We ran GGA-PBEsol on GeSn<sub>4</sub>C in Cm, No. 8 (at 3 gigapascals) and found that its density of states within about 0.2 eV of the Fermi energy is 0.137 states/eV per atom.
We ran r²SCAN on BaAg2Si2 in I4/mmm (+2% biaxial strain in the (110) plane, other dimensions held) and found that its lowest q = 0 optical phonon frequency ν<sub>opt</sub> (minus sign if imaginary) is 58.24 1/cm.
When spinel ZnSc<sub>2</sub>O<sub>4</sub> is calculated with revM06, the theoretical energy band gap is 6.93 eV.
We ran evGW0@r2SCAN on ordered Sn<sub>0.25</sub>Si<sub>0.75</sub> in P-4m2, No. 115 (uniaxial strain ∥ [100]: -1.5%) and found that its theoretical E<sub>g</sub> (direct) is 0.885 eV.
When Br<sub>3</sub>F in Cmc2<sub>1</sub>, No. 36 is calculated with DD-r2SCANH, the theoretical energy band gap is 4.14 eV.
We ran HSE12s on Ca<sub>6</sub>InGaO<sub>2</sub> in Fm-3m, No. 225 and found that its V/N is 22.6 Å^3/atom.
When Y<sub>3</sub>PdLi<sub>2</sub> in P4/mmm, No. 123 is calculated with MACE-MPA-0 (machine-learned potential), the highest Gamma-point phonon wavenumber of the calculated cell is 291.1 1/cm.
When Cs<sub>5</sub>AgCl<sub>4</sub> in I4/mmm, No. 139 (uniaxial strain ∥ [001]: +1.6%) is calculated with PET-MAD-S 1.6 (machine-learned potential), the elastic strain energy is 0.978 meV/atom and the uniaxial stress (tension positive) is 0.421 GPa.
We ran WC on TaZnSi<sub>2</sub> in P4/mmm, No. 123 (same cell size and shape as TaZnAl<sub>2</sub>) and found that its density of states within about 0.2 eV of the Fermi energy is 0.645 states/eV per atom.
When NaInSi in P4/nmm, No. 129 is calculated with GGA-PBEsol, the E<sub>f</sub> is 0.05 eV atom⁻¹.
We ran PET-OMat-S (machine-learned potential) on ordered Mg<sub>0.2</sub>Cd<sub>0.8</sub>Te in Imm2, No. 44 and found that its modulus of rigidity (Hill average) is 12.51 GPa, its E<sub>Hill</sub> is 33.51 GPa, its Poisson's ratio ν<sub>H</sub> in the Hill approximation is 0.339, its longitudinal sound velocity v<sub>l</sub> (polycrystalline) is 3.164 km s⁻¹, its polycrystalline transverse sound velocity is 1.561 km s⁻¹ and its Debye temperature from elastic wave velocities is 158.1 K.
When Ta2ScLaO8 in No. 5 is calculated with GGA-PBEsol, the lowest q = 0 optical phonon frequency ν<sub>opt</sub> (minus sign if imaginary) is 81.93 1/cm, the direction-averaged optical dielectric constant is 5.118 and the isotropically averaged refractive index n(λ → ∞) is 2.262.
When tetragonal tungsten(VI) oxide in P4/nmm, No. 129 (strained +1.5% in shear between [001] and [110]) is calculated with GLLB-SC, the theoretical energy band gap is 2.18 eV. Experiment gives unstrained WO3 (P21/c) a band gap of 2.7 eV (indirect).
We ran LDA (VWN) on CaZnBi in I4/mmm, No. 139 and found that its theoretical energy band gap is 0.00 eV.
We ran BEEF-vdW on TiCu3 in P4/mmm (remark: without LO-TO splitting) and found that its highest optical phonon frequency at Γ is 247 1/cm.
When ZnS in P63mc (at 2.5 GPa) is calculated with GGA-PBEsol, the lowest q = 0 optical phonon frequency ν<sub>opt</sub> (minus sign if imaginary) is 19.68 1/cm, the direction-averaged optical dielectric constant is 6.083, the isotropically averaged refractive index n(λ → ∞) is 2.466 and the double refraction (n<sub>e</sub> − n<sub>o</sub>) is 0.003. In experiments on ZnS (phase not stated) at ambient pressure, the electronic permittivity is 5.2 and the refractive index is 2.356 (Ag-activated). In experiments on ZnS (wurtzite, P63mc) at ambient pressure, the size of the birefringence is 0.02.
When Be<sub>3</sub>Zn<sub>3</sub>S<sub>5</sub>Se in P3m1, No. 156 is calculated with GGA-PBEsol, the lowest q = 0 optical phonon frequency ν<sub>opt</sub> (minus sign if imaginary) is 46.13 1/cm, the direction-averaged optical dielectric constant is 5.907, the isotropically averaged refractive index n(λ → ∞) is 2.430 and the double refraction (n<sub>e</sub> − n<sub>o</sub>) is 0.037.
We ran GGA-PBEsol on CSi<sub>2</sub>Ge<sub>3</sub> in Imm2, No. 44 and found that its K<sub>0</sub> is 100 GPa.
When ordered Cd<sub>0.4</sub>Zn<sub>0.6</sub>Te in R3m, No. 160 is calculated with LDA, the V/N is 29.8 Å^3/atom.
When LaPtIn<sub>3</sub> in I4mm, No. 107 is calculated with r2SCAN+rVV10, the V/N is 24.5 Å^3/atom.
We ran GGA-PBEsol on NaZnTeH in R-3m, No. 166 and found that its K<sub>0</sub> is 28 GPa.
When wolframite-type NiMoO4 in P2/c is calculated with PET-OMat-S (machine-learned potential) (remark: not the ground state), the V/N is 10.9 Å^3/atom.
We ran r²SCAN on MAX-phase Ti<sub>2</sub>AlN ((0001) in-plane biaxial strain of +1%) (remark: without LO-TO splitting) and found that its highest optical phonon frequency at Γ is 587 1/cm.
When PtSnTe<sub>3</sub>S in P3m1, No. 156 is calculated with r2SCAN+D3(BJ), the density of states within about 0.2 eV of the Fermi energy is 0.340 states/eV per atom, the modulus of rigidity (Hill average) is 15.12 GPa, the E<sub>Hill</sub> is 40.33 GPa, the elastic stiffness constant C<sub>11</sub> is 113.2 GPa, the elastic stiffness constant C<sub>12</sub> is 53.64 GPa and the elastic stiffness constant C<sub>13</sub> is 27.83 GPa.